When I(Sb) in cubic Al₈SbAs₇ (F-43m) (alloy with an ordered atomic arrangement) is calculated with HSE, the (+2/0) defect level above the top of the valence band is 1.37 eV and the (+2/0) defect level below the bottom of the conduction band is 0.30 eV.
When an In atom (neighbours O at 2.10, 2.13, 2.13, 2.18, 2.27 and 2.31 Å; nearest metal Zn at 3.13 Å) in a-InGaZnO (In:Ga:Zn = 5:1:3) (defect-free quenched configuration #5) is calculated with LAK ΔSCF on r2SCAN geometries (remark: not checked against measurements; a learned potential made the glass), the In 3d core-level binding energy shift relative to the In average in the defect-free film is -0.41 eV.
When a C atom (in C8H20N2Si; bonded to 2 H, N and C; C-N 1.49 Å, C-C 1.52 Å) of reacted SiH2(NEt2)2 (split into C8H21N2Si (on Mo) and H (on Mo)) on adsorbate-free Mo(110) (0.65 nm⁻² coverage) is calculated with r2SCAN on r2SCAN+rVV10 geometries (remark: other products may be lower), the Bader charge on C in the ground state is 0.38 e, the Q_Bader of C (final state, incl. core-hole charge) is -0.75 e and the Bader electrons gained by the adsorbate upon core-hole creation (overestimates the charge transfer) is 0.58.
We ran r2SCAN on HSE06 geometries on Sc(Mg)-Hᵢ in cubic MgO (Fm-3m) (charge +1, spin 1/2, about C3v symmetry, nucleus: Mg with 1 H at 1.88 Å and 6 O at 2.04 to 2.24 Å, 1.88 Å from the atom with the most spin, mean of 3 alike) (remark: this charge is never the stable one) and found that its magnesium-25 quadrupole coupling constant eQV_zz/h is 0.52 MHz and its Voronoi spin population of the atom is -0.002 electrons.
We ran transition-state theory on rev-vdW-DF2 on a single Re adatom on monolayer 1T-HfS2 (remark: the same calculation in r2SCAN+rVV10 missed its lab check on barriers; the prefactor is assumed, and may be tenfold off) and found that its hop frequency per pathway in the easiest direction at 25 °C is 6.7 s⁻¹, its hop frequency per pathway in the easiest direction at 100 °C is 2100 s⁻¹, its hop frequency per pathway in the easiest direction at 250 °C is 1.6e+06 s⁻¹ and its hop frequency per pathway in the easiest direction at 400 °C is 7e+07 s⁻¹.
We ran LAK on r2SCAN geometries on an O atom (bonded to 5 Zn; to 4 Zn without the defect; 3.57 Å from the defect) at interstitial H (charge -1; as a hydroxyl; nearest metals Zn at 2.0 Å, Zn at 2.3 Å, Zn at 2.5 Å, Zn at 2.5 Å and Zn at 2.8 Å) in amorphous oxide of In and Zn in the atomic ratio 1:5 (remark: such values missed their lab check; a learned potential made the glass; it may ionize in a larger cell; metals trap two of the electrons, and in HSE06 such forms are almost never as stable as charge +1) and found that its electric quadrupole coupling constant C_Q of the O-17 nucleus is 2.63 MHz.
When a Ga atom (with a share of the trapped electrons; neighbours O at 1.88, 1.88 and 1.93 Å; nearest metal Ga at 2.47 Å; 1.5 Å from the defect) at an O vacancy with one H 2.8 Å away (charge -1; as H on metal; the missing O was bonded to 3 Ga; the metals nearest to the vacant site are Ga at 1.5 Å, Ga at 1.7 Å, Ga at 2.2 Å, Ga at 3.2 Å and Ga at 3.3 Å) in amorphous oxide of In and Ga in the atomic ratio 1:5 is calculated with LAK on r2SCAN geometries (remark: such values missed their lab check; a learned potential made the glass; metals trap two of the electrons, and in HSE06 such forms are almost never as stable as charge +1), the C_Q(⁷¹Ga) is -18.8 MHz and the quadrupolar asymmetry parameter ηQ is 0.71.
We ran r²SCAN on an In atom (bonded to 6 O; 2.69 Å from the defect) at interstitial H (charge +1; as a hydroxyl; nearest metals In at 2.7 Å, Zn at 2.7 Å, In at 2.8 Å, In at 2.9 Å and In at 3.2 Å) in amorphous oxide of In and Zn in the atomic ratio 5:1 (remark: not checked against measurements; a learned potential made the glass; includes a lasting rearrangement of the glass; without the cell's charged background, about 0.2 eV higher per unit of positive charge; with the core hole its sign may differ) and found that its initial-state In 1s core-level binding energy shift relative to the In average in the defect-free film is -0.41 eV and its initial-state ΔBE(In 1s) vs. the same atom without the defect is -0.01 eV.